| Compound | Case | Theory | Remark | Transport cross-section σ_tr at E = 100 eV [Å²] | Transport cross-section σ_tr at E = 300 eV [Å²] | Transport cross-section σ_tr at E = 1000 eV [Å²] |
|---|---|---|---|---|---|---|
| Ge–Br pair (neutral atoms, isolated) | lowest electronic state obtained, classical binary collision, repulsive part of the potential only, energy in the centre-of-mass frame | scalar-relativistic CCSD(T) | not checked against measurements | 4.08 | 2.50 | 1.39 |